First-principles data

MnNbCl₆ (P3̄1m, No. 162) by rev-vdW-DF2 → ΔEf -1.3 eV per atom